Calculated properties

We ran PBEsol+D3(BJ) on Cd3Br5Cl in Cm (remark: doubtful: it includes the strain energy of another functional's geometry) and found that its excess enthalpy over a mechanical mixture of R-3m CdCl2 and R-3m CdBr2 is 1.865 meV per atom.